[DFT (LDA)] Cu3F2Se (Immm, orthorhombic), in the Ag3SeF2 lattice: near-Fermi-level density of states (DOS, window half-width ≈ 0.2 eV) = 0.262 states/eV per atom
[DFT (LDA)] Au3BiTe4 (C2/m), on the lattice of Ag3BiTe4: near-Fermi-level density of states (DOS, window half-width ≈ 0.2 eV) = 0.357 states/eV per atom
[MS-B86bl] TaMoIr2 (Cmmm): near-Fermi-level density of states (DOS, window half-width ≈ 0.2 eV) = 0.728 states/eV per atom, mean Fermi velocity ⟨vF⟩ = 5.423 10⁵ m/s
[DFT-HSE06] PdSiTa (P-62m, hexagonal): near-Fermi-level density of states (DOS, window half-width ≈ 0.2 eV) = 0.634 states/eV per atom
[HSE12s] C2GaNiV4 (P-6m2, hexagonal): near-Fermi-level density of states (DOS, window half-width ≈ 0.2 eV) = 0.375 states/eV per atom
[DFT-HSE06] Mg3Zr2 (R-3m, rhombohedral), (0001) in-plane biaxial strain of +3%: near-Fermi-level density of states (DOS, window half-width ≈ 0.2 eV) = 0.365 states/eV per atom, energy difference ΔE with respect to the unstrained lattice = 18.48 meV atom⁻¹, mean in-plane normal stress in the tension-positive convention = 3.980 GPa
[SOGGA11] ZnPt2Si2 (C2/m): near-Fermi-level density of states (DOS, window half-width ≈ 0.2 eV) = 0.292 states/eV per atom
[DFT-r2SCAN] Lu2Mg (P6_3/mmc, hexagonal): near-Fermi-level density of states (DOS, window half-width ≈ 0.2 eV) = 1.035 states/eV per atom, ħω_p (directional average) = 2.107 eV, ħω_p,ab = 2.125 eV, free-carrier plasma energy in the c direction = 2.071 eV, ρ0λ averaged over transport directions = 30.85 10⁻¹⁶ Ω m², ab-plane ρ × λ = 30.28 10⁻¹⁶ Ω m²
[DFT-HSE06] Sn3Pb3Si2 (P3m1), +0.5% biaxial strain in the (0001) plane: near-Fermi-level density of states (DOS, window half-width ≈ 0.2 eV) = 0.145 states/eV per atom, energy difference ΔE with respect to the unstrained lattice = 0.483 meV atom⁻¹, mean in-plane normal stress in the tension-positive convention = 0.478 GPa
[DFT-r2SCAN] La4Sc (R-3m, rhombohedral), at a pressure of 1 GPa: near-Fermi-level density of states (DOS, window half-width ≈ 0.2 eV) = 1.479 states/eV per atom
[DFT (LDA)] MoAs2 (C2/m), +0.8% biaxial strain in the (001) plane: near-Fermi-level density of states (DOS, window half-width ≈ 0.2 eV) = 0.392 states/eV per atom
[DFT-PBEsol] PbSiSn3 (R3m, rhombohedral): near-Fermi-level density of states (DOS, window half-width ≈ 0.2 eV) = 0.148 states/eV per atom
[BEEF-vdW] Rh2Ti (Cmmm, orthorhombic), (001) in-plane biaxial strain of +1%: near-Fermi-level density of states (DOS, window half-width ≈ 0.2 eV) = 0.739 states/eV per atom, energy difference ΔE with respect to the unstrained lattice = 2.345 meV atom⁻¹, mean in-plane normal stress in the tension-positive convention = 2.709 GPa
[SOGGA] CaCdYZn (P4mm): near-Fermi-level density of states (DOS, window half-width ≈ 0.2 eV) = 0.759 states/eV per atom, mean Fermi velocity ⟨vF⟩ = 3.860 10⁵ m/s
[HISS] Ti2Tl (I4/mmm): near-Fermi-level density of states (DOS, window half-width ≈ 0.2 eV) = 0.575 states/eV per atom, mean Fermi velocity ⟨vF⟩ = 3.843 10⁵ m/s
[DFT-PBEsol] WMo3Ru4 (P-6m2): near-Fermi-level density of states (DOS, window half-width ≈ 0.2 eV) = 0.880 states/eV per atom, modulus of rigidity (Hill average) = 130.4 GPa, modulus of elasticity (Hill average) = 343.0 GPa, elastic stiffness constant C11 = 479.7 GPa, elastic stiffness constant C12 = 258.3 GPa, elastic stiffness constant C13 = 179.5 GPa